Simulation summary

HSE06 on r2SCAN geometries gives a Ga atom (bonded to 4 O at 1.80 to 1.93 Å) in amorphous Ga-Zn-O with Ga:Zn = 5:1 (quenched sample no. 7, free of defects) (remark: such values missed their lab check; a learned potential made the glass) a quadrupole coupling C_Q of ⁷¹Ga of -20.1 MHz.